Simulation summary

- Ge2Se7Sn2Te, two-dimensional crystal: r2SCAN ΔE_mix vs. isostructural 2D SnGeSe4 and 2D SnGeTe4 16.11 meV/atom